{"compound": "monoclinic copper rhenium oxide (CuReO4)", "space_group": "P2/c, No. 13", "method": "r2SCAN+rVV10", "density [g/cm³]": 8.13, "cohesive energy [eV/atom]": 5.39, "measured": "CuReO4 (phase not stated): density 5.7 g/cm³"}
{"compound": "trigonal thallium bismuth chloride (TlBiCl6)", "space_group": "P312, No. 149", "system": "(0001) slab", "method": "band alignment in G0W0 (on r2SCAN's bands)", "ionisation energy by G0W0 [eV]": 8.82, "electron affinity by G0W0 at the most stable face [eV]": 5.42}
{"compound": "GaSe, doped with 10^18.1 cm⁻³ Cd, grown at 900 °C with anion share 1 and 10^−2 bar of hydrogen, annealed at 575 °C", "method": "HSE06 with PBEsol spin-orbit shift", "acceptor level [eV]": 0.256}
{"compound": "CeZr2Sb", "space_group": "Cmcm", "method": "r2SCAN+rVV10", "remark": "the magnetic order is undecided", "net moment [μB/atom]": 0.00}
{"compound": "wurtzite BeTe", "method": "r2SCAN+rVV10", "energy of formation [eV/atom]": -0.46}
{"compound": "orthorhombic intermetallic Gd2Mg2Ni2Cd", "space_group": "Cmmm, No. 65", "method": "r2SCAN meta-GGA", "density [g/cm³]": 6.66, "energy above competing phases [meV/atom]": 24, "cohesive energy [eV/atom]": 3.38, "states at Fermi level [per eV per atom]": 0.52}
{"compound": "cubic NiSbTe", "space_group": "P213, No. 198", "system": "(100) slab", "method": "learned potential, on a structure that it relaxed and DFT didn't", "adsorption energy of C by a learned potential, which relaxed the structure [eV]": 4.21, "adsorption energy of CH3 by a learned potential, which relaxed the structure [eV]": 0.62, "adsorption energy of C less that of CH3 by a learned potential, which relaxed the structure [eV]": 3.59}
{"compound": "Y3Ni2PdIn3", "space_group": "P-62m", "method": "r2SCAN meta-GGA", "energy of formation [eV/atom]": -0.65}